Calculated properties

| formula | space group | system | functional | remark | result |
|---|---|---|---|---|---|
| an adlayer of NO on Ru(0001) | - | 1.02 nm² cell | optB88-vdW//rev-vdW-DF2 | - | mean adsorption energy per adsorbate (negative if bound) (1.0 per nm²) -2.79 eV; mean adsorption energy per adsorbate (negative if bound) (3.9 per nm²) -2.71 eV; mean adsorption energy per adsorbate (negative if bound) (7.9 per nm²) -2.63 eV; mean adsorption energy per adsorbate (negative if bound) (9.8 per nm²) -2.60 eV; mean adsorption energy per adsorbate (negative if bound) (11.8 per nm²) -2.58 eV; mean adsorption energy per adsorbate (negative if bound) (13.8 per nm²) -2.41 eV |
| the gas-phase reaction ZrCp(OtBu)3 → ZrCp(OtBu)2 + OtBu | - | - | a collision-limit estimate on ωB97M-V//PBE0-D3(BJ) | not checked against measurements | log10 of an upper bound on the high-pressure rate constant in s⁻¹ (200 °C) -30.0; log10 of an upper bound on the high-pressure rate constant in s⁻¹ (300 °C) -21.2; log10 of an upper bound on the high-pressure rate constant in s⁻¹ (400 °C) -15.0 |
| gaseous AlMe2(nPr) | - | name: dimethyl(propyl)aluminium | r2SCAN-D4//ωB97X-D3(BJ) | - | adiabatic ionization energy 7.98 eV |
| AlN(10-10), with one F on each top Al and one H on each top N, after adsorbing 6.5 HF per nm² | - | in-plane supercell area: 0.93 nm2 | r2SCAN+rVV10 | a rebuilt layer, which a real surface needn't reach | mean Bader charge (added H bonded to 1 N) 0.42 e; mean H-N bond length (added H bonded to 1 N) 1.021 Å |
| pseudomorphic Pd overlayer on Ag(100) | - | - | r2SCAN+rVV10 | this method missed its lab check on wetting | binding energy per atom of the first monolayer against free atoms (positive if bound) 4.15 eV; energy per atom to bury the first monolayer under the substrate's top layer -0.46 eV |
| the aqueous half-reaction [Co(OH)(H2O)5]²⁺ + H⁺ + e⁻ ⇌ [Co(H2O)6]²⁺ | - | - | ωB97M-V/SMD//B3LYP-D4 with no outer waters | this method missed its lab check; the method's mean absolute error on like measurements is 0.49 V | standard reduction potential vs SHE 2.46 V |
| amorphous MoO3 with an OH density of 4.1 nm⁻², as a model of native Mo oxide | - | reaction HfCpCl3 → Hf(C5H5)Cl2* + Cl* (HfCpCl3 = trichloro(cyclopentadienyl)hafnium), lateral cell area 1.46 nm², under 10 Pa of gas | transition-state theory on optB88-vdW//r2SCAN+rVV10 | r2SCAN+rVV10 missed its lab check on sticking probabilities; from a constrained structure, not a true saddle; one patch of a glass that a learned potential made; with estimated vibrations | log10 of the rate constant of the reaction from the adsorbed state in s⁻¹ (250 °C) 6.5 |
| indium gallium zinc oxide | R3m, rhombohedral | zirconium-on-zinc substitution, orientationally averaged, ordered configuration, 1×10²⁰ cm⁻³ defects in the +2 charge state, without scattering by free carriers | HSE06 (partly with r2SCAN force constants) + T-matrix and Boltzmann transport | the same calculation in r2SCAN missed its lab check on dopants that give free carriers; the defect's scattering is probably a little low; the real, disordered material conducts heat much less well; probably a little high, from the phonon mesh | reduction of the lattice thermal conductivity at 300 K 12 %; added thermal resistivity at 300 K 5.4 m K/kW |
| silicon | - | complex formed by germanium on a lattice site and nitrogen on a lattice site, charge 0, spin 1/2, about C3v symmetry, nucleus: Si with 4 Si at 2.34 to 2.36 Å, 3.84 Å from the atom with the most spin, mean of 6 alike | HSE06 | sensitive to the k-mesh; the isotropic part lacks core polarization | principal ²⁹Si hyperfine value (smallest in size) -3.82 MHz; principal ²⁹Si hyperfine value (middle in size) -4.35 MHz; principal ²⁹Si hyperfine value (largest in size) -4.76 MHz |
| molybdenum | Im-3m, cubic | [010]-oriented step edge on the (100) face, one atomic layer in height, derived from (301) without reconstruction, steps separated by terraces of width 4.7 Å | PBEsol | - | lowering of the step energy by relaxation (per period) 58 meV; number of missing neighbours per period (within 3.25 Å, beyond the terraces') 1; step period 3.13 Å; step height 1.56 Å |
| methylated a-SiO2 representing SiOCH, with surface densities of 2.8 nm⁻² for Si-CH3 and 1.4 nm⁻² for OH | - | reaction O-H* + Si(nBu)(OH)3 → O-Si(nBu)(OH)2* + H2O (Si(nBu)(OH)3 = butyltrihydroxysilane), 1.45 nm² periodic slab model | optB88-vdW//r2SCAN+rVV10 | r2SCAN+rVV10 missed its lab check on barriers; one patch of a glass that a learned potential made; the slab may have a lower form | activation barrier (from the adsorbed state) 1.44 eV; transition-state energy (relative to the separated reactants) 0.08 eV |
| single gas-phase pair of neutral Na and Cs atoms | - | lowest-energy state found, with respect to the isolated atoms | scalar-relativistic Hartree-Fock | not checked against measurements | interaction energy (3.25 Å apart) 0.364 eV |
| the reaction CO* → C* + O* on Si-terminated tetragonal WSi2(112) | - | - | r2SCAN+rVV10//rev-vdW-DF2 | not checked against measurements; the surface itself rearranges | reaction energy (each species adsorbed separately) -0.95 eV |
| Cl_O in amorphous In-Zn oxide (In:Zn = 5:1) | - | O site, d(In–O) = 2.04, 2.11, 2.15 Å in the defect-free cell | HISS | a learned potential made the glass; not checked against measurements; one site in one model; includes a lasting rearrangement of the glass | transition level below conduction band (+1/-1) -1.18 eV |
| amorphous Ga-Zn-O with Ga:Zn = 1:2 | - | O atom (neighbours Ga at 1.95 Å (which has 4 O), Ga at 1.96 Å (3 O), Zn at 1.97 Å (4 O), Zn at 2.15 Å (4 O); 1.69 Å from the defect) at an O vacancy holding one H (charge 0; as H on metal; the missing O was bonded to 3 Ga; nearest metals Ga at 1.7 Å, Ga at 1.9 Å, Ga at 2.1 Å, Zn at 2.6 Å and Zn at 3.4 Å) | HSE06 on r2SCAN geometries | a learned potential made the glass; it may ionize in a larger cell; this form is never the stable one in HSE06 | net s spin on the atom (in its PAW sphere) 0.009 electrons; net p spin on the atom (in its PAW sphere) 0.048 electrons |
| amorphous Si3N4 with 4.3 NH2 and 4.3 NH per nm² | - | reaction N-H* + MoOF4 → N-MoOF3* + HF at a full inhibitor layer of acetic acid (bound by AcOH + NH2* → C2H3O2* + NH3; 4.3 per nm²), 1.16 nm² cell, gas at 10 Pa | transition-state theory on rev-vdW-DF2//r2SCAN+rVV10 | not checked against measurements; a structure isn't fully relaxed; from a constrained structure, not a true saddle; its edge-sharing tetrahedra may be unusually reactive; one patch of a glass that a learned potential made; the slab has a lower form; with estimated vibrations | Arrhenius activation energy of the reaction from the adsorbed state (400 °C) 1.35 eV; log10 of the rate constant of the reaction from the adsorbed state in s⁻¹ (400 °C) 3.1; log10 of the reverse rate constant in s⁻¹ (400 °C) 7.2; log10 of the reaction probability per collision (400 °C) -5.5 |
| zinc telluride | F-43m, cubic | interstitial sodium at a coherent (111) twin boundary, rotational twin, charge state +1 | HSE06 on r2SCAN geometries | not checked against measurements | segregation energy (on the lowest site in the fault, negative if bound, from the side of the polar fault on which the guest's energy is lower) -0.189 eV |
| AbA/CaC/AcA-stacked 3-layer MoSe2 | - | stacking sequence read from the bottom up, capital letters denote anions | HSE06-D3(BJ) on r2SCAN+rVV10 geometries | not checked against measurements | electrostatic potential step (vacuum above minus below) 47.4 mV; out-of-plane 2D polarization (positive upward) 0.420 pC/m |
| amorphous phase of As2Se3 | - | reaction As-Se + H2O → As-OH + H-Se of one molecule with one As-Se bond, one scissile bond of 2.52 Å selected for a low-lying transition state, with 3 Se around the target As and 2 As around the leaving Se, whose other bond is at 87° to it | r2SCAN+rVV10 | not checked against measurements; a learned potential made the glass; includes a lasting rearrangement of the glass | energy of the molecule beside the bond before it reacts (relative to the free gas and the empty glass) -0.17 eV |
| the reaction Ta(CH3O)2(NH3)* → Ta(CH3O)(NH3)* + CH3O* on N-terminated ε-TaN(10-11) | - | - | rev-vdW-DF2 | this method missed its lab check | activation barrier from the adsorbed reactant 0.81 eV |
| P on Se's site in free-standing monolayer 1T-ZrSe2 | - | - | rev-vdW-DF2 | such values missed their lab check | transition level above valence band (+1/-1) -0.15 eV; transition level below conduction band (+1/-1) 0.61 eV; transition level relative to the vacuum level (+1/-1) -5.91 eV |
| monoclinic Hf0.5Zr0.5O2, space group P21/c, doped with calcium (3.12% of cation sites) and containing 1.56% compensating oxygen vacancies | - | film constrained in plane to the (001) net of the polar phase, biaxially strained by -2%, own lowest-energy orientation, alloy modeled by one Zr16Hf15CaO63 SQS | r2SCAN+rVV10 | - | effective coordination number of O 3.4; mean bond length of O 2.115 Å |
| pristine α-Al2O3(0001) | - | ordered monolayer of the amine C8H19N (R-NH2 → RNH2*, R = octyl) | rev-vdW-DF2 | not checked against measurements; a small difference, which magnifies errors | reaction energy per added molecule (on going from 2.56 to 3.41 per nm², negative if favourable) -1.8 eV; reaction energy per added molecule (on going from 3.41 to 5.11 per nm², negative if favourable) -1.6 eV |
| initially clean amorphous HfO2 after adsorption of 7.5 HF/nm² | - | reaction HF(g) → HF(surface, split or whole), in-plane supercell area: 1.20 nm2 | rev-vdW-DF2//r2SCAN+rVV10 | not checked against measurements; a rebuilt layer, which a real surface needn't reach; one patch of a glass that a learned potential made | mean reaction energy (from zero up to this coverage) -1.50 eV; mean reaction energy (from 5.0 per nm² up to this coverage) -1.14 eV |
| gas-phase reaction Hf(MeCp)2(CH3)2 + Si(NH2)4 → Hf(NHSi(NH2)3)(MeCp)(CH3)2 + MeCpH | - | second reactant: a molecular model of an amino group; surface modeled: silicon nitride; MeCpH: 1-methylcyclopentadiene | PBE0-D3(BJ)//ωB97X-D3(BJ) | not checked against measurements; the new group bends back onto the metal, which a surface may not allow | reaction enthalpy at 298 K 39.0 kJ/mol |
| Al(NH2)2⁻ formation through loss of neutral NH2 in DEA to gaseous Al(NH2)3 | - | - | CCSD(T)//ωB97X-D3(BJ) | not checked against measurements | thermochemical threshold energy at 0 K 3.51 eV |
| CH3CHCHC(CH3)O on the Al/Rh-terminated (110) surface of RhAl | - | - | detailed balance with unit sticking on r2SCAN+rVV10//rev-vdW-DF2 | the same calculation in rev-vdW-DF2 missed its lab check on binding energies | log10 of the desorption rate constant in s⁻¹ (200 °C) -1.0; log10 of the desorption rate constant in s⁻¹ (300 °C) 2.5; log10 of the desorption rate constant in s⁻¹ (400 °C) 4.9 |
| antiparallel bilayer HfS2 with AbC AcB stacking | - | under 8 GPa of vertical compressive stress, atomic planes lettered upward, capitals mark anions | HSE06 on r2SCAN+rVV10 geometries | not checked against measurements | theoretical band gap 1.94 eV |
| cleavage of the Ge–H bond in Ge(OH)3-H by aqueous HF | - | microsolvated by 3 extra waters, 1 mol/L etchant, associative route, not the most favorable path found | ωB97M-V/C-PCM//B3LYP-D4 | this method missed its lab check; ωB97M-V's barriers for Ge and SiGe are far above those from measured etch rates | Gibbs energy barrier at 25 °C (largest rise from the reactants or any minimum reached first) 130.6 kJ/mol |
| C substituting for Se in freestanding pentagonal-structured monolayer PdSe2 | - | - | r2SCAN+rVV10 | a lower bound, as the guest's own compounds aren't counted; not checked against measurements | formation energy when neutral (Se-rich, with C from graphite) 3.24 eV; formation energy when neutral (Pd-rich, with C from graphite) 2.99 eV |
| Ga3 Re1 | P4_2/mnm, tetragonal | r²SCAN geometry | r2SCAN | - | product ρλ of resistivity and mean free path (constant mean free path, along a) 32.0 ×10⁻¹⁶ Ω m²; product ρλ of resistivity and mean free path (constant mean free path, along c) 30.7 ×10⁻¹⁶ Ω m²; product ρλ of resistivity and mean free path (constant mean free path, from the conductivity's mean over directions) 31.5 ×10⁻¹⁶ Ω m² |
| a shorted capacitor of tetragonal (P4mm) KNbO3 (001) between Ag(001) electrodes | - | 17 cation planes thick, ending in KO, fcc Ag strained to fit the film, abrupt single-domain model | r2SCAN+rVV10 | not checked against measurements; sensitive to the k-mesh; carriers spilled into the film in r2SCAN+rVV10, so barriers and fields reflect a pinned band edge, not the interface | electric displacement field in the film's middle 19.5 μC/cm² |